At the GGA-PBEsol level, the (100) face of In3NAs2 [Imm2, No. 44] (8.0 Å slab) shows an electron affinity of 4.3 eV.

At the HSE06@PBE level, a (10-11) thin film of LiNbO3 (roughly 9 angstroms thick) shows an electron affinity of 3.0 eV.

At the GGA-PBE level, the (100) face of La4N2S3 [Pnnm, No. 58] (6.8 Å slab) (remark: doubtful: the cells may differ in a second way, such as a distortion that only some of them made, so their differences needn't come from the stated change) shows an electron affinity of 3.2 eV.

At the GGA-PBEsol level, the (110) surface of PbSn4Se5 [I4/mmm] (9.0 Å film) shows an electron affinity of 3.9 eV.